Computed values

- BiTlCo2O6 (space group P4mm): PBE+U lattice constant a 5.290 Å, lattice constant c 4.833 Å